Al-terminated θ-CuAl2(110) with one surface Al vacancy per cell, cut with its top layer 1.35 Å above the next (Al) layer, termination variant 1, 163 Å² surface cell by r2SCAN meta-GGA (remark: not checked against measurements) => k∥-conserving fraction of electron reflection 0.69, proportion of electrons scattered into another band on reflection 0.29
TaN/Mo(100) interface with a thin melt-quenched TaN layer on bcc Mo, layer loading 44 atoms per square nanometre, mean of 2 model structures, 159 Å² cell in plane by r2SCAN meta-GGA (remark: not checked against measurements; a learned potential made the layer; the bare face reconstructs in this cell) => k∥-conserving fraction of electron reflection 0.45, proportion of electrons scattered into another band on reflection 0.37
Pmmn Cu3Al(100) under a thin melt-quenched SiO2 layer, layer of 39 atoms per nm², mean of 2 samples, 92 Å² surface cell, with the a axis shorter than b by r2SCAN meta-GGA (remark: not checked against measurements; a learned potential made the layer) => k∥-conserving fraction of electron reflection 0.54, proportion of electrons scattered into another band on reflection 0.44
fcc Ir(111) with surface roughness modeled by 0.25 monolayer of extra Ir atoms at randomly chosen lattice positions, average of 2 samples, 102 Å² surface supercell by r2SCAN meta-GGA (remark: not checked against measurements) => k∥-conserving fraction of electron reflection 0.35, proportion of electrons scattered into another band on reflection 0.52
CsCl-type RuAl(110) with one surface Ru vacancy per cell, slab supercell with a 101 Å² surface area per side by r2SCAN meta-GGA (remark: not checked against measurements) => k∥-conserving fraction of electron reflection 0.65, proportion of electrons scattered into another band on reflection 0.35
CsCl-type NiAl(110) under a thin melt-quenched SiO2 layer deposited with about 4 extra O atoms per nm², layer loading 43 atoms per square nanometre, mean of 2 model structures, 93 Å² cell in plane by r2SCAN meta-GGA (remark: not checked against measurements; a learned potential made the layer) => k∥-conserving fraction of electron reflection 0.36, proportion of electrons scattered into another band on reflection 0.11
Si-terminated fluorite NiSi2(111) with one adsorbed Si atom per cell, cut with its top layer 0.78 Å above the next (Ni) layer, 151 Å² surface cell by r2SCAN meta-GGA (remark: not checked against measurements) => k∥-conserving fraction of electron reflection 0.67, proportion of electrons scattered into another band on reflection 0.34
C/NiSi(010), MnP-type substrate, one adsorbed C atom per cell, slab supercell with a 114 Å² surface area per side by r2SCAN meta-GGA (remark: not checked against measurements) => k∥-conserving fraction of electron reflection 0.53, proportion of electrons scattered into another band on reflection 0.48
CsCl-type ScAl(110) surface with an annealed, randomly deposited O coverage of 7.8 nm⁻², average of 2 samples, 128 Å² surface supercell by r2SCAN meta-GGA (remark: not checked against measurements; the bare face reconstructs in this cell) => k∥-conserving fraction of electron reflection 0.54, proportion of electrons scattered into another band on reflection 0.27
CsCl-type RhAl(110) surface with an annealed, randomly deposited H coverage of 8.0 nm⁻², average of 2 samples, 100 Å² surface supercell by r2SCAN meta-GGA (remark: not checked against measurements; a wider cell would probably scatter more) => k∥-conserving fraction of electron reflection 0.69, proportion of electrons scattered into another band on reflection 0.20
Ti adatom on bcc Mo(110), one per surface cell, slab supercell with a 112 Å² surface area per side by r2SCAN meta-GGA (remark: not checked against measurements) => k∥-conserving fraction of electron reflection 0.60, proportion of electrons scattered into another band on reflection 0.28
CsCl-type NiAl(110) under a thin melt-quenched SiC layer, layer of 43 atoms per nm², mean of 2 samples, 93 Å² surface cell by r2SCAN meta-GGA (remark: not checked against measurements; a learned potential made the layer) => k∥-conserving fraction of electron reflection 0.23, proportion of electrons scattered into another band on reflection 0.14
fluorite CoSi2(110) with one adsorbed F atom per cell, 120 Å² surface cell by r2SCAN meta-GGA (remark: not checked against measurements; the bare face reconstructs in this cell) => k∥-conserving fraction of electron reflection 0.64, proportion of electrons scattered into another band on reflection 0.37
hcp Ru(11-20) with one adsorbed C atom per cell, 80 Å² surface cell by r2SCAN meta-GGA (remark: not checked against measurements) => k∥-conserving fraction of electron reflection 0.75, proportion of electrons scattered into another band on reflection 0.48
melt-quenched TiN thin film on CsCl-type RuAl(110), layer loading 44 atoms per square nanometre, mean of 2 model structures, 101 Å² cell in plane by r2SCAN meta-GGA (remark: not checked against measurements; a learned potential made the layer; so thin a layer can crystallize, which makes the result depend on the cell) => k∥-conserving fraction of electron reflection 0.59, proportion of electrons scattered into another band on reflection 0.34
D019 Al3Y(0001) roughened by a half-monolayer strip of its own atoms between two straight steps, step separation ~10.9 Å, 137 Å² surface supercell by r2SCAN meta-GGA (remark: not checked against measurements) => k∥-conserving fraction of electron reflection 0.50, proportion of electrons scattered into another band on reflection 0.31